First-principles data

1. β-MgPd3 [Pm-3m]: linear response in PBEsol λ_e-ph 0.29
2. Zr3Sb [Pm-3n]: linear response in PBEsol λ_e-ph 1.17
3. Li5Sr [P6/mmm]: linear response in PBEsol λ_e-ph 0.30
4. ScAlC [Cmcm]: linear response in PBEsol λ_e-ph 0.14
5. SbSeS [P3m1]: linear response in PBEsol λ_e-ph 1.28
6. RaPd2As2 [P4/mmm]: linear response in PBEsol λ_e-ph 0.41
7. PtCu2Be3 [R3m]: linear response in PBEsol λ_e-ph 0.45
8. Pd2AgH2 [P3m1]: linear response in PBEsol λ_e-ph 0.37
9. BaLaAu2Sb2 [P-3m1]: linear response in PBEsol λ_e-ph 0.59
10. Pt2CuB [Cmcm]: linear response in r²SCAN λ_e-ph 0.27
11. YNb7Zn2 [P4/mmm]: linear response in r²SCAN λ_e-ph 1.64
12. TlPbSe2 [P4/mmm]: linear response in PBEsol λ_e-ph 1.40
13. MoReBe4 [F-43m]: linear response in PBEsol λ_e-ph 0.20
14. KCu2S2 [I4/mmm]: linear response in PBEsol λ_e-ph 0.25
15. InPb2Sn2 [I4/mmm]: linear response in PBEsol λ_e-ph 1.43
16. Cu2TlIn6Bi [P4mm]: linear response in r²SCAN λ_e-ph 0.81
17. Li2PdGe [F-43m]: linear response in r²SCAN λ_e-ph 0.50
18. Sc2TcAl [Fm-3m]: linear response in PBEsol λ_e-ph 0.33
19. Mg3GaN [Pm-3m]: linear response in PBEsol λ_e-ph 0.34
20. La6InAl [P4/mmm]: linear response in PBEsol λ_e-ph 1.69
21. ThPt2Be2 [I4/mmm]: linear response in PBEsol λ_e-ph 0.42
22. TiGeSi [Cmcm]: linear response in r²SCAN λ_e-ph 0.18
23. CaZnB2 [R3m]: linear response in PBEsol λ_e-ph 0.52
24. ThPb [Fm-3m]: linear response in PBEsol λ_e-ph 0.10
25. Sr2Rh5B4 [Fmmm]: linear response in r²SCAN λ_e-ph 0.66
26. CaAu5 [F-43m]: linear response in PBEsol λ_e-ph 0.43
27. Pb4As3 [R-3m]: linear response in PBEsol λ_e-ph 0.45
28. W2Si [I4/mcm]: linear response in PBEsol λ_e-ph 0.56
29. Y3Ag2Al7 [R-3m]: linear response in PBEsol λ_e-ph 0.24
30. δ-AuSn: linear response in r²SCAN λ_e-ph 0.55
31. CdIn3Sb4 [P-43m]: linear response in PBEsol λ_e-ph 0.33
32. TbSc4S5 [I4/m]: linear response in PBEsol λ_e-ph 0.79